Simulation summary

| Crystal | Space group | Case | observed | Functional | Result |
|---|---|---|---|---|---|
| Ti2PtAgAl2 | P-6m2 | (11-20) surface, 4.4 Å film | - | DFT-PBEsol | surface energy σ 1.74 J m⁻² |
| Cu2 Hg1 S2 Se2 Sn1 | No. 5 | V_Hg[0] defect, 32-atom supercell | - | DFT-r2SCAN | mean radial shift ⟨Δr⟩ of the defect's first neighbours (negative if inward) -0.195 Å; largest displacement magnitude among host-lattice atoms 0.264 Å |
| Ge1 Mn1 Y1 | No. 62 | V_Ge[0] defect, 24-atom supercell | - | DFT-r2SCAN | mean radial shift ⟨Δr⟩ of the defect's first neighbours (negative if inward) -0.007 Å; largest displacement magnitude among host-lattice atoms 0.127 Å |
| GaNbO4 | P2/c | - | - | MACE-MPA-0 (machine-learned potential) | ΔE_f -2.42 eV atom⁻¹ |
| B2 Ba2 Ca1 S1 Se5 | No. 1 | - | - | DFT-PBEsol | mean atomic volume 26.0 A^3/atom |
| wadsleyite (Mg2SiO4) | No. 74 | - | Mg2SiO4 (forsterite, Pnma): band gap = 7.8 eV | sX-LDA | calculated widest band gap in the vicinity of the Fermi level 6.319 eV; calculated energy separation between the highest filled and lowest empty states 6.319 eV |
| Y2ZnIn | Fm-3m | neutral Y vacancy, 32-atom cell | - | MVS | electronic DOS in a window of about ±0.4 eV centered on the Fermi energy 0.572 states/eV per atom |
| Hf1 Sc1 Zr2 | No. 62 | Ta_Zr defect (site 2 of 2), sublattice concentration 1/16 | - | HISS | electronic DOS in a window of about ±0.4 eV centered on the Fermi energy 0.560 states/eV per atom |
| La2Pd6Al | - | (10-10) film, about 10 Å thick (on the ordered crystal's own axes), with Ce for the outermost La | - | DFT-PBEsol | net spin moment 0.11 Bohr magnetons per atom |
| Ag2 Pd5(110) surface | No. 15 | 9.0-Å-thick slab | - | DFT-HSE06 | calculated energy gap 0.00 eV |
| Pb2SSe | Pmmm | P substituting for S (site 1 of 2), 1 in 6 | - | DFT-r2SCAN | cell parameter a 4.253 Å; lattice parameter b 6.071 Å; cell length c 12.91 Å; ⟨d_NN⟩ (dopant site, 6-fold coordination) 2.933 Å; relative change in volume per atom -1.004 % |
| Ca3 N2(10-11) surface | No. 164 | 17.8-Å-thick slab | bulk Ca3 N2 (α, anti-bixbyite, Ia-3): band gap = 1.55 eV | DFT-HSE06 | calculated energy gap 1.59 eV |
| Cs2 Ge3 Te5 | No. 12 | - | - | PET-OMat-S+D3(BJ) (machine-learned potential) | mean atomic volume 37.5 A^3/atom |
| Co2 Cu1 Ni3 | No. 123 | - | - | DFT-PBEsol | mean atomic volume 10.5 A^3/atom |
| L21 HfPd2Al(110) surface | - | 4.5-Å-thick slab | - | MGGAC | work function φ 4.13 eV |
| α-Cu3V2O8 | P-1 | Ta substituting for V, 1 in 4 | - | DFT-r2SCAN | total spin magnetic moment of the cell 6 μB; highest spin magnetic moment among all atomic sites 0.699 μB |